DFT results

formula, case, theory, remark, result
"Si(111), with one CH3 on each top Si atom", "surface C atom (bonded to 3 H, and to C of the adsorbate; 0.9 Å above the adsorbate-free surface's top heavy atom) beside reacted CF2 (turned into C2H3F2 (with CH3 from the slab, on Si)), coverage 0.87 per nm²", r2SCAN+rVV10, other products may be lower, shortest C-H bond distance 1.08 angstrom; largest bond length d(C–H) 1.09 angstrom; bond length from surface C to adsorbate C 1.49 angstrom
surface-fluorinated (-111)-oriented monoclinic HfO2 (fluorine areal density 18.3 nm⁻²), "C atom (bonded to 2 H, O and C; C-O 1.47 Å, C-C 1.50 Å; one of 3 alike) of intact adsorbed Si(OEt)4, θ = 0.76 nm⁻²", r2SCAN+rVV10, "the surface is metastable, as it has a lower form; a bond of the surface opens", shortest C-H bond distance 1.08 angstrom; largest bond length d(C–H) 1.09 angstrom; Δz above the uppermost heavy atom of the adsorbate-free surface 2.0 angstrom
clean (10-10) surface of wurtzite ZnO, "C atom (in C2H6N; bonded to 3 H and N; one of 2 alike) of the adsorbed product of the step Zr(NMe2)4 → Zr(NMe2)3* + NMe2*, θ = 0.75 nm⁻²", r2SCAN+rVV10, the product may have lower forms, shortest C-H bond distance 1.09 angstrom; largest bond length d(C–H) 1.10 angstrom; bond length d(C-N) 1.47 angstrom; Δz above the uppermost heavy atom of the adsorbate-free surface 2.3 angstrom
OCH3-terminated α-cristobalite SiO2(101) (4.9 OCH3/nm²), "C atom (in C2H6Al; bonded to 3 H and Al; one of 2 alike) of reacted AlMe3 (split into C2H6Al (on O) and C2H6 (with CH3 from the slab, with no bond to the surface)), θ = 0.61 nm⁻²", r2SCAN+rVV10, other products may be lower, shortest C-H bond distance 1.09 angstrom; largest bond length d(C–H) 1.10 angstrom; bond length d(C-Al) 1.96 angstrom; Δz above the uppermost heavy atom of the adsorbate-free surface 0.7 angstrom